DFT results

crystal & space group & functional & mean interband ε″ (800–2500 nm) \\
\hline
orthorhombic Ca2PdPtSn4 & Amm2 & DFT-r2SCAN & 22 \\